First-principles data

Formula  Symmetry  System  Method  Remark  Result
HfFe2Al  P4/mmm  -  DFT (PBEsol)  -  density of states within about 0.4 eV of the Fermi level 1.059 states/eV per atom; spin polarisation near the Fermi level -40.21 %; largest spin moment on one atom 0.435 μB
Ti3Sn  Pm-3m  copper-for-titanium substitution (CuTi), 1 in 24  DFT (r2SCAN)  -  density of states within about 0.4 eV of the Fermi level 1.301 states/eV per atom
MnCr2O8  P-3  -  rVV10  doubtful  hole mass (harmonic mean over directions) 6.285 m_e
TiWN2  P3m1  (11-20) face, 4.6 Å film  HSEsol  -  ionization potential 3.64 eV
Ba2FeBiO6  I4/mmm  neutral interstitial hydrogen (H_{i}), 30-atom cell  HISS  not the ground state  net spin moment of the cell 14.02 μB; largest spin moment on one atom 4.030 μB
Ta12VMo11C4N12  I4mm  -  DFT (r2SCAN)  -  lattice constant a 6.089 Å; lattice constant c 25.17 Å
HfTaSSe3  Pm  sheet, 2 layers  DFT-LDA  -  density of states within about 0.2 eV of the Fermi level 0.371 states/eV per atom
VMoC  P3m1  (11-20) face, 4.4 Å film  r²SCAN+SOC  -  work function 3.91 eV
Cs2RhF4Cl2  I4/mmm  (100) face, 3.5 Å film  DFT (PBEsol)  -  net moment 0.11 μB per atom
Ni4Ag3  I4/mmm  -  DFT (r2SCAN)  -  density of states within about 0.4 eV of the Fermi level 0.838 states/eV per atom; spin polarisation near the Fermi level -65.88 %; largest spin moment on one atom 0.734 μB
RbICl  P-1  (100) face, 13.7 Å film  DFT (r2SCAN)  -  surface energy 0.18 J/m²
V3Pd4  P6/mmm  neutral vanadium antisite on the palladium site (14-fold site), 28-atom cell  DFT (r2SCAN)  -  density of states within about 0.4 eV of the Fermi level 0.873 states/eV per atom
ZrPtZn2  F-43m  (110) face, 4.5 Å film  DFT-LDA  doubtful: it includes the strain energy of another functional's geometry  surface energy 2.12 J/m²
Rh2Ge  Pnma  -  r²SCAN+SOC  doubtful: it includes the strain energy of another functional's geometry  energy of formation -0.46 eV per atom
CuC4N6  P42/mnm  -  rev-vdW-DF2  -  net moment 0.09 μB per atom
Sc3ZrGa12  P4/mmm  neutral Ga vacancy (site 2 of 5), 32-atom cell, from the pure elements  hybrid DFT (HSE06)  doubtful: it includes the strain energy of another functional's geometry  defect formation energy 0.69 eV
BaCaZn  I4mm  (100) surface, 13.5 Å film  vdW-DF3-opt2  doubtful: it includes the strain energy of another functional's geometry  surface energy 0.64 J/m²
dicalcium cuprate  Immm  tellurium-for-calcium substitution (TeCa), 1 in 10  DFT (r2SCAN)  -  density of states within about 0.4 eV of the Fermi level 0.219 states/eV per atom
Hf4SiP  P4/mcc  -  DFT (PBEsol)  -  elastic constant C33 265.9 GPa; elastic constant C44 128.8 GPa; Poisson's ratio (Hill average) 0.217; longitudinal speed of sound in a polycrystal 4.957 km/s; transverse speed of sound in a polycrystal 2.980 km/s; elastic Debye temperature 376.8 K
Hf3Si  I-4  -  DFT (PBEsol)  -  energy of formation -0.54 eV per atom
Zr3Au2In  P4/mmm  Ti substituting for Zr (next to 4 Au, 4 In and 4 Zr), 1 in 12  hybrid DFT (HSE06)  -  density of states within about 0.4 eV of the Fermi level 0.737 states/eV per atom
Zr3TiS8  R-3m  two-dimensional structure, 2 layers  HSE06+D3  -  calculated band gap 1.43 eV
Sc3InGaN5  Imm2  -  MS0  doubtful: it includes the strain energy of another functional's geometry  energy of formation -1.14 eV per atom
WTe2  P-6m2  sheet, 2 layers  vdW-DF-cx  doubtful  mean electron mass 0.34 electron masses